| crystal | space group | case | functional | remark | result | experiment |
|---|---|---|---|---|---|---|
| tetragonal Pt3Al | P4/mbm | arsenic incorporated on the aluminum sublattice (As(Al)), 1 in 8 | SevenNet-l3i5 (machine-learned potential) | - | substitution energy E_sub 2.45 eV | - |
| europium dihydride (EuH2) | Pnma | (001) surface, 6.9 Å film | DFT-HSE06 | - | largest local spin magnetic moment μ_spin 6.713 Bohr magnetons | - |
| Rh3Pt7 | C2/m | (100) surface, 20.6 Å film | r2SCAN+SOC | doubtful: it includes the strain energy of another functional's geometry | surface energy 2.27 J/m2 | - |
| MnRu2Sn | Fm-3m | (110) surface, 4.3 Å film | DFT-PBEsol | not the ground state | magnetic moment 0.58 μB per atom | - |
| CoPt3 | Pm-3m | gallium incorporated on the platinum sublattice (Ga(Pt)), 4.17% Ga | PBEsol+DMFT | - | largest persistent d-electron local moment in the paramagnet 1.643 Bohr magnetons; highest instantaneous on-site magnetic moment of the d electrons 1.924 Bohr magnetons | - |
| Sb4STe5 | Pm | bromine incorporated on the tellurium sublattice (Br(Te)) (site 2 of 5), 1 in 20 | DFT-r2SCAN | doubtful: it includes the strain energy of another functional's geometry | substitution energy E_sub -0.43 eV | - |
| Fe7InN2 | Fm-3m | zinc incorporated on the indium sublattice (Zn(In)), 1 in 4 | DFT-PBEsol | doubtful | total magnetic moment per cell 45.35 Bohr magnetons | - |
| RuS | P4/nmm | sheet, 4 layers | DFT (LDA) | - | work function 4.97 eV | - |
| Sr4Ca4SiGe3 | I4mm | - | SevenNet-l3i5 (machine-learned potential) | - | atomic volume 32.1 Å3/atom | - |
| Sn8As6SeS | Immm | - | optB88-vdW | - | computed E_gap 0.00 eV | - |
| MgCdZnO3 | P6_3mc | neutral zinc antisite on the cadmium site (Zn(Cd)), 48-atom cell, from the pure elements | r2SCAN+rVV10 | - | defect formation energy -1.12 eV | - |
| Ti2In5 | P4/mbm | tantalum incorporated on the titanium sublattice (Ta(Ti)), 1 in 8 | TM | - | density of states N(E) averaged over approximately EF ± 0.4 eV 0.624 states/eV per atom | - |
| ScZrIrAg | F-43m | (110) surface, 7.0 Å film | PET-MAD-S 1.6 (machine-learned potential) | - | surface energy 1.42 J/m2 | - |
| Pt3Zn2 | R-3m | - | BEEF-vdW | doubtful: it includes the strain energy of another functional's geometry | formation energy -0.34 eV atom⁻¹ | - |
| bridgmanite (magnesium metasilicate) | Pnma | molybdenum incorporated on the magnesium sublattice (Mo(Mg)), 1 in 8 | mTASK | - | computed largest eigenvalue gap in the neighborhood of the Fermi level 3.358 eV; computed E_LUMO − E_HOMO 3.358 eV | undoped MgSiO3 (enstatite, Pbca): band gap 8.8 eV (300 K, normal-incidence specular reflectance) |
| Mg5In6Ga | Immm | - | DFT-r2SCAN | - | unit-cell parameter a 4.511 Å; b 8.891 Å; unit-cell parameter c 13.51 Å; crystal density 5.393 g/cm^3; mean NN distance 3.098 Å; closest atom–atom distance 3.054 Å | - |